PET-OMAD-S (machine-learned potential) predicts that ordered GaP0.75As0.25 [Cm] (+1.5% uniaxial strain along [010]) has an atomic volume of 20.9 Å3/atom.